{"compound": "K2SrCdBiSb", "space_group": "I2_12_12_1", "system": "lattice parameters set to K2CaCdBiSb values", "method": "DFT (PBEsol)", "remark": "without LO-TO splitting", "highest zone-center phonon frequency [cm-1]": 171}